Calculations on the hafnium zirconium ruthenium silicide HfZrRuSi2 (C2/m, #12) with DFT (LDA) yield a density of states within about 0.4 eV of the Fermi energy of 0.513 states/eV per atom.
Calculations on Zn substituting for In in Ti2In (I4/mmm) (1 in 9) with DFT-r2SCAN yield a density of states within about 0.4 eV of the Fermi energy of 0.828 states/eV per atom.
With DFT-r2SCAN, we obtain for the neutral V_Al defect in MgZr3Pt2PdAl2 (Cm, #8) (27 atoms/cell) a density of states within about 0.4 eV of the Fermi energy of 0.581 states/eV per atom.
With DFT-HSE06, we obtain for Ga substituting for Si (12-fold site) in Ti10Si7 (P-31m) (1 in 14) a density of states within about 0.4 eV of the Fermi energy of 0.514 states/eV per atom.
Calculations on the neutral N_i defect in Zr3Rh2AuAl3 intermetallic (P-62m, #189) (27 atoms/cell) with DFT-PBEsol (remark: doubtful: the average over energy may be far from the value at the Fermi level itself, and can even change the other way) yield a density of states within about 0.4 eV of the Fermi energy of 0.426 states/eV per atom.
With MS2, we obtain for V2W5C2N5 (P3m1, #156) a density of states within about 0.4 eV of the Fermi energy of 0.322 states/eV per atom.
With SOGGA, we obtain for the neutral V_Te defect (site 2 of 2) in Pt3SeTe5 (P31m, #157) (27 atoms/cell) (remark: doubtful: it relaxed to a cell whose proportions differ from the given one's by over 8%) a density of states within about 0.4 eV of the Fermi energy of 0.419 states/eV per atom.
Calculations on Sc substituting for Fe in L12 FePt3 (Pm-3m) (1 in 8) with DFT-PBEsol (remark: not the ground state) yield a density of states within about 0.4 eV of the Fermi energy of 1.019 states/eV per atom, a spin polarization P close to the Fermi level of -34.16 %, a net μ_spin per cell of 29.81 Bohr magnetons and a highest spin moment of any atom of 3.296 Bohr magnetons.
Calculations on Ga3Al3N4P2 (P3m1, #156) with DFT-PBEsol yield a density of states within about 0.4 eV of the Fermi energy of 0.072 states/eV per atom.
With mBEEF, we obtain for the Bi_Ti defect in Ti2NAs (P63/mmc, #194) (1 out of 16) a density of states within about 0.4 eV of the Fermi energy of 0.411 states/eV per atom.
With GAM, we obtain for the Nb_Mo defect in barium molybdenum chromium oxide Ba2MoCrO6 (Fm-3m, #225) (1 out of 4) (remark: doubtful) a density of states within about 0.4 eV of the Fermi energy of 0.275 states/eV per atom, a spin polarization P close to the Fermi level of -60.41 %, a net μ_spin per cell of 9.427 Bohr magnetons and a highest spin moment of any atom of 2.773 Bohr magnetons.
Calculations on the Sc_Ti defect in TiFe4In intermetallic (F-43m, #216) (1 out of 4) with DFT-r2SCAN (remark: doubtful) yield a density of states within about 0.4 eV of the Fermi energy of 0.780 states/eV per atom, a spin polarization P close to the Fermi level of -35.84 %, a net μ_spin per cell of 32.59 Bohr magnetons and a highest spin moment of any atom of 2.503 Bohr magnetons.